DFT results

* PbF4 (I4/mmm): PBE+D3(BJ) total (electronic + ionic) dielectric constant 10.1